When gaseous [V(NMe2)4]2 is calculated with ωB97M-V//PBE0-D3(BJ) (remark: a ground state's spin is unsure), the spin multiplicity of the lowest-energy spin state is 3.

We ran ωB97M-V//ωB97X-D3(BJ) on gaseous TaHF2 (name: difluorohydridotantalum) (remark: a ground state's spin is unsure) and found that its ground-state 2S + 1 value is 3.

When gaseous MoBr4⁻ (anion of: molybdenum tetrabromide) is calculated with ωB97M-V//ωB97X-D3(BJ), the ground-state 2S + 1 value is 4.

We ran ωB97M-V//ωB97X-D3(BJ) on gaseous Ru(CH2CHCH2)2 and found that its 2S + 1 of the lowest-energy spin state is 1.

We ran ωB97M-V//ωB97X-D3(BJ) on gaseous Ir(Me-amd)⁻ (rearranged, anion of: (N,N'-dimethylacetamidinato)iridium) and found that its ground-state 2S + 1 value is 2.

We ran ωB97M-V//ωB97X-D3(BJ) on gaseous CoCp(CO)(NH3)⁺ (cation of: ammine(carbonyl)(cyclopentadienyl)cobalt) and found that its ground-state 2S + 1 value is 2.

When gaseous Cr(CO)5(py) (py: pyridine) is calculated with ωB97M-V//PBE0-D3(BJ), the spin multiplicity of the lowest-energy spin state is 1.

We ran ωB97M-V//PBE0-D3(BJ) on gaseous Ta(OH) (remark: spin-orbit coupling is treated only roughly) and found that its spin multiplicity of the lowest-energy spin state is 3.